First-principles data

r2SCAN+rVV10//rev-vdW-DF2 predicts that CH₃CH₂CH₂ adsorbed on Ru/Si-terminated CsCl-type RuSi(110) (remark: the same calculation in rev-vdW-DF2 missed its lab check) has a formation energy (against CH4(g) and H2(g)) of 1.91 eV.
r2SCAN+rVV10//rev-vdW-DF2 predicts that CHCC(CH)CHC on Ru(10-15) (remark: the same calculation in rev-vdW-DF2 missed its lab check) has a formation energy (against CH4(g) and H2(g)) of 6.47 eV.
HSE06 (relaxed in HSE06) gives an interstitial O2 molecule in amorphous InGaZnO4 (cooled at 270 K/ps) (at a site beside a void where it rests at charge 0 as a triplet O2 molecule, with O bonded to no metal, and O bonded to no metal, Fermi level at the conduction band minimum, against O2 gas) (remark: a learned potential made the glass; not checked against measurements, and a related check on crystals missed; without dispersion; one site in one model) a formation energy (charge 0) of 0.90 eV, a formation energy (charge -1) of -0.11 eV and a formation energy (charge -2) of -0.44 eV.
optB88-vdW//rev-vdW-DF2 gives Rh(cyclo[C(CH2)CHCHCHCH])(chd) adsorbed on Rh(111) (chd: 1,3-cyclohexadiene) (remark: the same calculation in rev-vdW-DF2 missed its lab check) a formation energy (against Rh(s), CH4(g) and H2(g)) of 10.03 eV.
RPBE predicts that a monovacancy on the (211) surface of bcc molybdenum (ideal bulk termination) (remark: not checked against measurements) has a formation energy (against the bulk) of 0.79 eV.
r2SCAN+rVV10//rev-vdW-DF2 predicts that TiCp(NH)Cl2 adsorbed on N/Ti-terminated TiN(100) (remark: the same calculation in rev-vdW-DF2 missed its lab check; some starts fell apart, so it may be short-lived) has a formation energy (against Ti(s), CH4(g), HCl(g), NH3(g) and H2(g)) of 0.06 eV.
rev-vdW-DF2 predicts that CNC(CH2)NC adsorbed on Co/Si-terminated CoSi(100) (remark: this method missed its lab check) has a formation energy (against CH4(g), NH3(g) and H2(g)) of 6.66 eV.
DFT-r2SCAN predicts that fluorine incorporated in place of oxygen in an amorphous oxide of In, Ga and Zn in the atomic ratio 2:3:1 (fourfold oxygen site, bonds before substitution 1.88 and 2.02 Å to Ga, 2.12 Å to Zn and 2.22 Å to In, ε_F at the CBM, ½F₂ and ½O₂ as references) (remark: a learned potential made the glass; not checked against measurements; one site in one model; in a larger cell the conduction band may take its electrons) has a formation energy (charge -1) of 1.35 eV.
HISS predicts that an O vacancy near the interface of amorphous Al2O3 on amorphous SiO2 (3.7 Å into the amorphous Al2O3 from interface 1, at a site bonded to 3 Al, Fermi level at the VBM of amorphous Al2O3, against O2 molecules) (remark: one site in one model; includes a wider rearrangement of the stack; not converged with the cell's size; a lower structure may be missing; not checked against measurements) has a formation energy (charge +2) of -1.66 eV.
DD-PBE0 predicts that an O vacancy holding two H in amorphous In-Zn oxide (In:Zn = 5:1) (mean over sites, Fermi level at the conduction band minimum, against ½O2 and ½H2) (remark: a learned potential made the glass; not checked against measurements) has a formation energy (charge +2) of 1.72 eV and a formation energy (charge 0) of 3.59 eV.
r2SCAN+rVV10//rev-vdW-DF2 predicts that CHCCHC on Ir(111) (remark: the same calculation in rev-vdW-DF2 missed its lab check) has a formation energy (against CH4(g) and H2(g)) of 4.56 eV.
optB88-vdW//rev-vdW-DF2 gives CHC(O)CF₂O on Cu(111) (remark: the same calculation in rev-vdW-DF2 missed its lab check) a formation energy (against CH4(g), H2O(g), HF(g) and H2(g)) of 5.75 eV.
DFT-HSE06 gives a Si-site vacancy near SiO₂ on Si(001), model #3 (site coordinated to 4 Si in the Si layer, 2.0 Å from interface 2, Fermi level at the top of the Si valence band, with respect to elemental Si) (remark: one site in one model; the defect moves or rebonds away from this site; includes a wider rearrangement of the stack; not converged with the cell's size; not checked against measurements) a formation energy (charge 0) of 2.35 eV and a formation energy (charge -1) of 3.86 eV.
r2SCAN+rVV10//rev-vdW-DF2 gives cyclo-CH(SiCl₂)CHCHCHCH_ads at the Ni/Si-terminated NiSi(111) surface (remark: the same calculation in rev-vdW-DF2 missed its lab check) a formation energy (against HCl(g), SiH4(g), CH4(g) and H2(g)) of 2.28 eV.
optB88-vdW//rev-vdW-DF2 gives Co(CH₃N(CH₂)CH₂CH₂N(CH₃)CH₃)Cl₂* on Al–Co-terminated CoAl(110) (remark: the same calculation in rev-vdW-DF2 missed its lab check) a formation energy (against Co(s), CH4(g), NH3(g), HCl(g) and H2(g)) of 3.05 eV.
r2SCAN+rVV10//rev-vdW-DF2 gives Al(acac) adsorbed on Al-terminated θ-CuAl2(001) (acac: acetylacetonate) (remark: the same calculation in rev-vdW-DF2 missed its lab check; the surface itself rearranges) a formation energy (against Al(s), CH4(g), H2O(g) and H2(g)) of 3.68 eV.
DFT-HSE06 gives nitrogen incorporated in place of oxygen in an amorphous oxide of In, Ga and Zn in the atomic ratio 1:1:2 (O position with first-shell Ga at 1.80, 1.88 Å and Zn at 1.96 Å in the undefected host, E_F at the CB minimum, (1/2)N₂ and (1/2)O₂ as energy references) (remark: a learned potential made the glass; not checked against measurements, and a related check on crystals missed; a single hole may be bound too weakly; one site in one model) a formation energy (charge 0) of 4.36 eV.
RPBE//rev-vdW-DF2 gives Cp adsorbed on Si-terminated CoSi2(111) (remark: the same calculation in rev-vdW-DF2 missed its lab check) a formation energy (against CH4(g) and H2(g)) of 6.96 eV.
DFT-HSE06 gives an interstitial N2 molecule in amorphous In-Ga oxide (In:Ga = 3:1) (at a site beside a void where it rests at charge 0 as an N2 molecule, with N bonded to In at 2.40 Å, and N bonded to no metal, Fermi level at the conduction band minimum, against N2 gas) (remark: a learned potential made the glass; not checked against measurements; without dispersion; one site in one model; includes a lasting rearrangement of the glass) a formation energy (charge 0) of 1.89 eV.
r2SCAN+rVV10//rev-vdW-DF2 gives Ta(CH₃)Cl surface species on an Al₃Ta(110) slab with aluminum termination (remark: the same calculation in rev-vdW-DF2 missed its lab check) a formation energy (against Ta(s), CH4(g), HCl(g) and H2(g)) of -0.25 eV.
r2SCAN+rVV10//rev-vdW-DF2 gives atomic B on Si-terminated PtSi(011) (axes b < a < c) (remark: the same calculation in rev-vdW-DF2 missed its lab check) a formation energy (against BH3(g) and H2(g)) of 0.23 eV.
rev-vdW-DF2 gives SiBr₃ on Si-terminated tetragonal MoSi₂(112) (remark: this method missed its lab check) a formation energy (against HBr(g), SiH4(g) and H2(g)) of -3.58 eV.
DFT-r2SCAN gives one absorbed water molecule (undissociated or split into a hydroxyl pair) in an amorphous oxide with cation ratio In:Ga:Zn = 1:3:6 (at a site beside a void where it rests at charge 0 as two hydroxyls, with O bonded to Zn at 1.96 Å, Zn at 2.01 Å, Zn at 2.08 Å, and O bonded to Zn at 1.96 Å, Zn at 1.97 Å, Fermi level at the conduction band minimum, against water vapour) (remark: a learned potential made the glass; not checked against measurements, and a related check on crystals missed; without dispersion; one site in one model) a formation energy (charge 0) of -1.52 eV.
HISS gives V_O defect in the interface region of a-Al₂O₃ on a-In₃GaZn₂O₈ (1.4 Å deep in a-In₃GaZn₂O₈ from interface 2, bonded to 1 Ga, 2 In and 1 Zn, for E_F at the valence band edge of a-In₃GaZn₂O₈ and O₂ molecules as the reservoir) (remark: one site in one model; not converged with the cell's size; not checked against measurements) a formation energy (charge +1) of 1.59 eV and a formation energy (charge 0) of 3.95 eV.
rev-vdW-DF2 predicts that Ru(PF₃) surface species on a RuAl(100) slab with aluminum termination (remark: this method missed its lab check) has a formation energy (against Ru(s), HF(g), PH3(g) and H2(g)) of -1.80 eV.
rev-vdW-DF2 gives cyclo[C(CH2CH3)CH2CH2CHCH] adsorbed on Si-terminated NiSi2(111) (remark: this method missed its lab check) a formation energy (against CH4(g) and H2(g)) of 5.12 eV.
optB88-vdW//rev-vdW-DF2 predicts that CN/TiSi(210) (Si termination, lattice parameters b < c < a) (remark: the same calculation in rev-vdW-DF2 missed its lab check) has a formation energy (against CH4(g), NH3(g) and H2(g)) of 1.88 eV.
optB88-vdW//rev-vdW-DF2 gives Al(CH₃CH(CH₂)CH₃) adsorbate on NiAl(110) with mixed Al/Ni termination (remark: the same calculation in rev-vdW-DF2 missed its lab check) a formation energy (against Al(s), CH4(g) and H2(g)) of 1.37 eV.
RPBE//rev-vdW-DF2 gives COOH adsorbed on Al/Rh-terminated RhAl(110) (remark: the same calculation in rev-vdW-DF2 missed its lab check) a formation energy (against H2O(g), CH4(g) and H2(g)) of 1.86 eV.